Calculated properties

diffusive transport of chlorine along the Σ5[001](210) symmetric tilt GB in molybdenum (bcc) by DFT (PBEsol) (remark: the same calculation in r2SCAN missed its lab check; may depend on the cell's width) -> ΔE(Cl_Mo–V_Mo) vs. the lowest-energy Cl configuration there 0.95 eV